With rev-vdW-DF2, we obtain for CdInO2Cl (P-3m1) a total magnetic moment per atom of 0.0 Bohr magnetons per atom.
Calculations on MnFeP4 (P2/m) with GGA-PBE yield a total magnetic moment per atom of 0.2 Bohr magnetons per atom.
With r2SCAN+rVV10, we obtain for RbNi(SeH)Se (P2_1/m) a total magnetic moment per atom of 0.0 Bohr magnetons per atom.
With r2SCAN+rVV10, we obtain for NbSeI3 (C2/c) a total magnetic moment per atom of 0.0 Bohr magnetons per atom.